Simulation summary

Within HSE, Ca2AgTeO6 (space group P1, no. 1) is found to have a calculated band gap of 1.9 eV.
C13H12Br2N4OZn (space group P-1, no. 2) was studied in r2SCAN+rVV10, where its field gradient Vzz (Zn) equals -4.08 ×10²¹ V/m², its field gradient's asymmetry (Zn) equals 0.53, its quadrupole coupling size (Zn) equals 12.0 MHz, its highest NQR line (Zn) equals 3.44 MHz, its field gradient Vzz (O) equals -11.2 ×10²¹ V/m² and its field gradient's asymmetry (O) equals 0.78.
Within r²SCAN, Ca2NiIr2 (space group Immm, no. 71) is found to have a quadrupole coupling size (Ni) of 13.5 MHz and a highest NQR line (Ni) of 7.78 MHz.
La2CoRu3 (space group R-3m) was studied in r²SCAN, where its net magnetic moment equals 0.1 μB/atom.
Within r2SCAN+rVV10, ZnC4N2S4O8F12 (space group P21/c) is found to have an electrons per atom (filled shells, S 3p) of 1.7, a band centre from the valence band top (filled shells, S 3p) of -6.64 eV, an electrons per atom (filled shells, O 2p) of 4.8, a band centre from the valence band top (filled shells, O 2p) of -2.93 eV, an electrons per atom (filled shells, F 2p) of 5.3 and a band centre from the valence band top (filled shells, F 2p) of -5.03 eV.
Within r²SCAN, BaCo2Al9 (space group P6/mmm, no. 191) is found to have a states at the Fermi level of 0.13 per eV per atom.
AgVSe2 (space group Pbcm, no. 57) was studied in r²SCAN, where its energy above hull equals 85 meV/atom, its cohesive energy equals 3.74 eV/atom and its density equals 6.21 g/cm³.
Within r2SCAN+rVV10, K2RhBr2Cl4 (space group I4/mmm, no. 139) is found to have an interband ε2 (3 eV) of 5.6 and an interband ε2 (5 eV) of 3.0.